crystal & symmetry & system & functional & remark & result \\
\hline
titanium bismuth iron oxide TiBiFe2O6 & R3, no. 146 & [1-100] axis strained by +2.4%, remaining dimensions unchanged & DFT-PBEsol & not the ground state & mean distance to the nearest neighbour 1.983 Å; shortest distance from Fe to its first shell of neighbours 1.949 Å \\
hafnium tin oxide HfSnO4 & - & two-dimensional (2D) nanosheet & DFT-PBEsol & - & mean distance to the nearest neighbour 2.088 Å; height between the outermost atoms 1.976 Å; lattice constant a 3.202 Å; lattice constant b 5.586 Å; mean distance from the O site to its 3 nearest neighbours 2.097 Å \\
Pd & Fm-3m, no. 225 & (001) biaxial strain, ε_∥ = +2%, ε_⊥ = 0 & DFT-PBEsol & - & mean distance to the nearest neighbour 2.768 Å; shortest distance from Pd to its first shell of neighbours 2.768 Å; longest distance from Pd to its first shell of neighbours 2.795 Å \\
Ni2OSI2 & Pmm2 & +3.6% shear strain between [010] and [001] & rev-vdW-DF2 & - & mean distance to the nearest neighbour 2.349 Å; shortest distance from S to its first shell of neighbours 2.243 Å; longest distance from S to its first shell of neighbours 2.352 Å \\
SnGeSb4Te8 & Cm & +2% uniaxial strain along [001], other dimensions held & DFT-PBE & - & mean distance to the nearest neighbour 2.877 Å; shortest distance from Sn to its first shell of neighbours 2.914 Å; longest distance from Sn to its first shell of neighbours 3.514 Å \\
Ge4MnSe2Te3 & I4mm, no. 107 & [001] axis strained by +2%, remaining dimensions unchanged & DFT-PBE & - & mean distance to the nearest neighbour 2.778 Å; shortest distance from Ge to its first shell of neighbours 2.607 Å; longest distance from Ge to its first shell of neighbours 3.475 Å \\
ordered Hf0.75Zr0.25Se2 & P2/m, no. 10 & (100) biaxial strain, ε_∥ = +1.5%, ε_⊥ = 0 & PBE+D3(BJ) & - & mean distance to the nearest neighbour 2.682 Å; shortest distance from Se to its first shell of neighbours 2.680 Å; longest distance from Se to its first shell of neighbours 2.697 Å \\
ordered RuGe0.25Si0.75 & R3, no. 146 & (11-20) biaxial strain, ε_∥ = +3.6%, ε_⊥ = 0 & DFT-PBEsol & - & mean distance to the nearest neighbour 2.412 Å; shortest distance from Si to its first shell of neighbours 2.394 Å; longest distance from Si to its first shell of neighbours 3.087 Å \\
tin platinum selenide SnPt2Se6 & P-3m1, no. 164 & [1-100] axis strained by -2.4%, remaining dimensions unchanged & PBE+D3(BJ) & - & mean distance to the nearest neighbour 2.568 Å; shortest distance from Pt to its first shell of neighbours 2.504 Å; longest distance from Pt to its first shell of neighbours 2.528 Å \\
palladium nickel germanide Pd5NiGe3 & Amm2, no. 38 & (001) biaxial strain, ε_∥ = -2.4%, ε_⊥ = 0 & DFT-r2SCAN & - & mean distance to the nearest neighbour 2.427 Å; shortest distance from Ni to its first shell of neighbours 2.351 Å; longest distance from Ni to its first shell of neighbours 2.353 Å \\
Ge2PbSi & Pmm2, no. 25 & at the lattice parameters of SnSiGe2 & DFT-PBEsol & - & mean distance to the nearest neighbour 2.475 Å; mean distance from the Pb site to its 4 nearest neighbours 2.617 Å \\
BiMnSbSe4 & - & two-dimensional (2D) nanosheet & DFT-PBE & - & mean distance to the nearest neighbour 2.785 Å; height between the outermost atoms 10.05 Å; lattice constant a 4.052 Å; mean distance from the Se site to its first shell of neighbours 2.835 Å \\